Calculated properties

| formula | symmetry | system | method | remark | result |
|---|---|---|---|---|---|
| Sr6ScGa(BO3)6 | R-3 | (31-42) surface, ending in 2 O over Sr2B3O4 | DFT-r2SCAN | - | occupied surface-state energy relative to the VBM 1.53 eV; offset of the empty surface band minimum below the bulk CBM 1.11 eV; half the trace of the surface stress tensor (tensile positive) 0.3 N/m |
| SrFe3P4O14 (010) surface | P21/c, #14 | outermost layer O (out of FeO2), subsurface O, P, O, FeO (out of FeO2) and O | r2SCAN+U | - | occupied surface-state energy relative to the VBM 0.11 eV; half the trace of the surface stress tensor (tensile positive) 0.0 N/m |
| SnZn2O4 (110) surface | P4122, #91 | outermost layer half a layer of Zn, subsurface ZnO | DFT-r2SCAN | - | occupied surface-state energy relative to the VBM 0.41 eV; half the trace of the surface stress tensor (tensile positive) 0.7 N/m |
| TaVO5 | Pnma | (100) surface, ending in O over V | DFT-r2SCAN | - | occupied surface-state energy relative to the VBM 0.24 eV; half the trace of the surface stress tensor (tensile positive) -0.1 N/m |
| WRb2O4 (001) surface | C2/m, #12 | outermost layer 2 O, subsurface W | DFT-r2SCAN | - | occupied surface-state energy relative to the VBM 0.12 eV; half the trace of the surface stress tensor (tensile positive) 0.0 N/m |
| LaSi2P6 (130) surface | Cmc21, #36 | outermost layer P (out of LaSiP2), subsurface P, 3 P, LaSiP (out of LaSiP2) and LaSiP | DFT-r2SCAN | - | occupied surface-state energy relative to the VBM 0.27 eV; offset of the empty surface band minimum below the bulk CBM 0.13 eV; half the trace of the surface stress tensor (tensile positive) 0.4 N/m |
| akimotoite (MgSiO3) | R-3, #148 | (01-12) surface plane, outermost layer O, subsurface O and Mg | DFT-r2SCAN | - | occupied surface-state energy relative to the VBM 0.72 eV; offset of the empty surface band minimum below the bulk CBM 1.32 eV; half the trace of the surface stress tensor (tensile positive) 1.5 N/m |
| HfOS (110) surface | P213, #198 | outermost layer S, subsurface HfOS | DFT-r2SCAN | - | occupied surface-state energy relative to the VBM 0.13 eV; half the trace of the surface stress tensor (tensile positive) 1.1 N/m |
| calcite-type ScBO3 (01-12) surface | - | outermost layer half a layer of O, subsurface half a layer of BO, half a layer of O and Sc | DFT-r2SCAN | - | occupied surface-state energy relative to the VBM 0.46 eV; half the trace of the surface stress tensor (tensile positive) 0.9 N/m |
| CrGaCu2O4 (10-11) surface | P-3m1, #164 | outermost layer half a layer of O, subsurface half a layer of CuO, half a layer of Cr, half a layer of CuO, half a layer of O and Ga | r2SCAN+U | - | occupied surface-state energy relative to the VBM 0.67 eV; offset of the empty surface band minimum below the bulk CBM 0.16 eV; half the trace of the surface stress tensor (tensile positive) 0.4 N/m |
| half-Heusler RuNbSb (110) surface | F-43m, #216 | outermost layer RuNbSb, subsurface RuNbSb | DFT-r2SCAN | - | occupied surface-state energy relative to the VBM 0.11 eV; offset of the empty surface band minimum below the bulk CBM 0.32 eV; half the trace of the surface stress tensor (tensile positive) 2.1 N/m |
| Zn4Cu2Sr9O14 (100) surface | C2/m, #12 | outermost layer O, subsurface SrO2 | DFT-r2SCAN | - | occupied surface-state energy relative to the VBM 0.23 eV; half the trace of the surface stress tensor (tensile positive) 2.0 N/m |
| Ba3(BO3)2 | R-3c | (01-12) surface, ending in O over Ba | DFT-r2SCAN | - | occupied surface-state energy relative to the VBM 0.52 eV; half the trace of the surface stress tensor (tensile positive) 0.3 N/m |
| KDyC2O6 (110) surface | C2/c, #15 | outermost layer O, subsurface K | DFT-r2SCAN | 4f levels left out | occupied surface-state energy relative to the VBM 0.65 eV; half the trace of the surface stress tensor (tensile positive) 0.7 N/m |
| SrTiP2O8 (100) surface | C2/c, #15 | outermost layer half a layer of Sr, subsurface O | DFT-r2SCAN | - | occupied surface-state energy relative to the VBM 0.15 eV; half the trace of the surface stress tensor (tensile positive) -1.1 N/m |
| In2Ag2Te3S (001) surface | C2, #5 | outermost layer half a layer of Te, subsurface Ag | r2SCAN+rVV10 | - | occupied surface-state energy relative to the VBM 0.11 eV; half the trace of the surface stress tensor (tensile positive) 0.1 N/m |
| La4Al2O9 | P21/c | (20-1) surface, ending in AlO2 over La4O5 | DFT-r2SCAN | - | occupied surface-state energy relative to the VBM 0.44 eV; offset of the empty surface band minimum below the bulk CBM 0.65 eV; half the trace of the surface stress tensor (tensile positive) 0.1 N/m |
| VNa5O5 (111) surface | Pbcm, #57 | outermost layer half a layer of Na4O2, subsurface 2 Na | DFT-r2SCAN | - | occupied surface-state energy relative to the VBM 0.28 eV; offset of the empty surface band minimum below the bulk CBM 0.15 eV; half the trace of the surface stress tensor (tensile positive) 0.0 N/m |
| Ta2Sr3O8 (110) surface | C2/c, #15 | outermost layer SrO2, subsurface O | DFT-r2SCAN | - | occupied surface-state energy relative to the VBM 0.15 eV; offset of the empty surface band minimum below the bulk CBM 0.46 eV; half the trace of the surface stress tensor (tensile positive) 0.0 N/m |
| La2Si3O9 | C2/m | (001) surface, ending in half a plane of O over 2 O and Si | DFT-r2SCAN | - | occupied surface-state energy relative to the VBM 0.54 eV; offset of the empty surface band minimum below the bulk CBM 0.18 eV; half the trace of the surface stress tensor (tensile positive) 1.8 N/m |
| Ga4CaBaO8 (110) surface | Imm2, #44 | outermost layer half a layer of Ba, subsurface GaO | DFT-r2SCAN | - | occupied surface-state energy relative to the VBM 1.05 eV; half the trace of the surface stress tensor (tensile positive) -0.1 N/m |
| C20H26MnN4O12S2 (011) surface | P-1, #2 | outermost layer H, subsurface H2O and 2 O | r2SCAN+rVV10 | - | occupied surface-state energy relative to the VBM 0.14 eV; half the trace of the surface stress tensor (tensile positive) 0.1 N/m |
| BaSi(PO4)2 | C2/m | (001) surface, ending in half a plane of Ba over O | DFT-r2SCAN | - | occupied surface-state energy relative to the VBM 0.29 eV; half the trace of the surface stress tensor (tensile positive) -0.6 N/m |
| Ba3P2O8 (01-12) surface | R-3m, #166 | outermost layer BaO, subsurface O | DFT-r2SCAN | - | occupied surface-state energy relative to the VBM 0.68 eV; half the trace of the surface stress tensor (tensile positive) 1.7 N/m |